Q: What does r²SCAN+rVV10 give for Ba4Sb3 (I-43d, #220)?
A: The distance between the nearest barium and antimony atoms is 3.51 angstrom.

Task: estimate the DFT (r2SCAN) result for Ba3MgH8 (P63mc).
Answer: distance between the nearest magnesium and hydrogen atoms 2.03 angstrom and distance between the nearest barium and hydrogen atoms 2.54 angstrom